| Formula | Space group | Case | Theory | Remark | Result |
|---|---|---|---|---|---|
| MgGeAs2 | I-42d | - | DFT (PBEsol) | - | volume per atom 24.7 Å3/atom |
| ScCu₂InO₄ | P3̄m1 | - | PBE+U+D3(BJ)-ATM | - | volume per atom 13.4 Å3/atom |
| SrHfZn₂ | P4/mmm | under uniaxial strain of -1% in the [001] direction | DFT (r2SCAN) | - | average DOS within approximately ±0.2 eV of the Fermi level 0.475 states/eV per atom |
| Hf2PtS5Se | - | sheet, -1% uniaxial strain in its plane, at right angles to a shortest lattice vector | HSE06@PBE | doubtful: the result may have an error that comes from the set-up or the analysis | VBM depth below vacuum 6.47 eV |
| MnCoNi₂ | Pmmm | - | DFT (PBEsol) | - | magnetic moment per atom 0.00 μ_B/atom |
| SrCaSn2O6 | P4/mmm | - | DFT (r2SCAN) | doubtful: it includes the strain energy of another functional's geometry | formation energy per atom -2.45 eV/atom |
| KP₂BiSe₆ | P2₁ | - | PBE+D4 | - | formation energy per atom -0.36 eV/atom |
| Chevrel-phase NaMo₆Se₈ | - | +3% isotropic strain within the (101̄0) plane | DFT (PBEsol) | - | average DOS within approximately ±0.4 eV of the Fermi level 0.513 states/eV per atom; E_strained − E_unstrained 8.072 meV per atom; ⟨σ_∥⟩ (tension positive) 2.299 GPa |